When K2Sr2AsP [P-4m2] is calculated with TASK (remark: doubtful), the effective mass of electrons is 0.89 mₑ.
We ran DFT (r2SCAN) on Hf3SnO8 [I-42m] (+2.4% biaxial strain in the (001) plane) and found that its ΔE vs. the undeformed cell is 21.27 meV atom⁻¹ and its half-trace of the in-plane stress tensor (compression negative) is 12.24 GPa.
We ran DFT (r2SCAN) on gallium sesquitelluride [I41md, tetragonal] (-0.75% biaxial strain in the (001) plane) and found that its lowest optical phonon frequency at Γ (imaginary shown as negative) is 34.24 cm⁻¹, its mean high-frequency relative permittivity is 7.082 and its long-wavelength refractive index n∞ averaged over polarisation directions is 2.661.
When BaBiSbO6 [P312, trigonal] (on the lattice of BaBiAsO6) is calculated with DFT (r2SCAN), the low-frequency dielectric constant is 9.6.
We ran PBEsol+D3(BJ) on In3AlAsSb3 [Cm, monoclinic] (remark: doubtful: it includes the strain energy of another functional's geometry) and found that its formation energy from the elements is -0.02 eV atom⁻¹.
When AgCuGa4 [P4/mmm, tetragonal] is calculated with DFT (r2SCAN), the formation energy from the elements is -0.02 eV atom⁻¹.
When Cu2Al2SeSTe2 [C2, monoclinic] is calculated with DFT (r2SCAN), the volume is 23.5 A^3/atom.
We ran HSEsol+SOC on Mo3W [Pm-3n, cubic] and found that its volume is 15.5 A^3/atom.
When Ag2PbSiS2Se2 [Fmm2, orthorhombic] is calculated with DFT (PBEsol), the shear sound speed (polycrystalline) is 1.536 km s⁻¹ and the Debye temperature ΘD from the average sound velocity is 178.8 K.
When CdIn2SiO6 [R-3] is calculated with PET-MAD-S 1.6 (machine-learned potential) (remark: without LO-TO splitting), the top zone-centre optical mode is 743 cm⁻¹.
When CaAgCuSi2 [I-4m2] (at 4.5 GPa) is calculated with DFT (r2SCAN), the lowest optical phonon frequency at Γ (imaginary shown as negative) is 116.2 cm⁻¹.
When Li2LaBiSe2S2 [P2/m, monoclinic] is calculated with hybrid DFT (HSE06) (remark: doubtful: it includes the strain energy of another functional's geometry), the energy relative to the composition-weighted average of Li2LaBiSe4 and Li2LaBiS4 in their P2/m forms is 21.05 meV atom⁻¹.
When germanous oxide [Imm2, orthorhombic] is calculated with hybrid DFT (HSE06), the theoretical band gap is 3.19 eV.
We ran DFT (PBEsol) on Al2TaNbO8 [Imm2, orthorhombic] and found that its effective mass of electrons is 1.41 mₑ.
When Sc4Pt4BiSb3 [P-43m, cubic] is calculated with PET-OMAD-S (machine-learned potential), the volume is 21.3 A^3/atom.
When Mg3BiClI2 [Pm, monoclinic] is calculated with LMBJ, the theoretical band gap is 1.70 eV.
We ran DFT (LDA) on antiperovskite Sr3SnO and found that its formation energy from the elements is -1.73 eV atom⁻¹.
We ran HISS on Al2In2PAsSb2 [Cm, monoclinic] and found that its theoretical band gap is 0.80 eV.
We ran hybrid DFT (HSE06) on CaHP [Pnma] and found that its theoretical smallest direct gap is 1.477 eV.
When BaYZn2Ge2 [P-3m1, trigonal] is calculated with hybrid DFT (HSE06) (remark: doubtful: it includes the strain energy of another functional's geometry), the formation energy from the elements is -0.62 eV atom⁻¹.
We ran DFT (PBEsol) on MgTi2Pt3 [P4/mmm] and found that its near-Fermi-level density of states (DOS, window half-width ≈ 0.2 eV) is 0.803 states/eV per atom, its polycrystalline shear modulus in the Voigt-Reuss-Hill approximation is 82.44 GPa, its Young's modulus E in the Hill approximation is 214.3 GPa, its single-crystal elastic constant C11 is 298.5 GPa, its single-crystal elastic constant C12 is 103.7 GPa and its single-crystal elastic constant C13 is 134.3 GPa.
We ran SevenNet-l3i5 (machine-learned potential) on Ta2Mn3Si [R-3m] and found that its polycrystalline shear modulus in the Voigt-Reuss-Hill approximation is 71.38 GPa, its Young's modulus E in the Hill approximation is 194.3 GPa, its single-crystal elastic constant C11 is 361.1 GPa, its single-crystal elastic constant C12 is 209.2 GPa, its single-crystal elastic constant C13 is 176.0 GPa and its single-crystal elastic constant C33 is 285.3 GPa.
We ran MGGAC on Mg2Cd4Se5Te [P3m1, trigonal] and found that its directionally averaged hole effective mass (harmonic mean) is 0.456 mₑ.
We ran DFT (PBEsol) on GaAl2As3 [P3m1] (+1.6% biaxial strain in the (11-20) plane) (remark: without LO-TO splitting) and found that its top zone-centre optical mode is 358 cm⁻¹.
When Zn2SSe [I-42d, tetragonal] (+0.5% biaxial strain in the (110) plane) is calculated with hybrid DFT (HSE06), the theoretical band gap is 2.73 eV.
We ran bond-order (force field) on CdZn2Te3 [Cc, monoclinic] (+1.5% biaxial strain in the (001) plane, other dimensions held) and found that its ΔE vs. the undeformed cell is 4.589 meV atom⁻¹ and its half-trace of the in-plane stress tensor (compression negative) is 1.598 GPa.
When KCaAs [P4/nmm] is calculated with r2SCAN+D3(BJ) (remark: doubtful: it includes the strain energy of another functional's geometry), the formation energy from the elements is -1.04 eV atom⁻¹.
When Fe3Ni4Ge [P4/mmm, tetragonal] (at 8 GPa) is calculated with DFT (r2SCAN), the density is 9.007 g/cm^3, the average nearest-neighbor distance ⟨dNN⟩ is 2.487 Å and the average distance from the Ni site to its 8 nearest neighbors is 2.488 Å.
We ran TASK on HgZnCdSe3 [Cc] (+2% uniaxial strain along [010], other dimensions held) and found that its theoretical smallest direct gap is 1.258 eV.
We ran PET-MAD-S 1.6 (machine-learned potential) on Y2ScInN4 [Cmmm] (remark: without LO-TO splitting) and found that its top zone-centre optical mode is 616 cm⁻¹.
When lithium hexafluorotitanate [P-31m, trigonal] is calculated with vdW-DF2, the Debye temperature ΘD from the average sound velocity is 548.7 K.
We ran AM05 on LiCd2GaS4 [I-42m, tetragonal] and found that its formation energy from the elements is -0.78 eV atom⁻¹.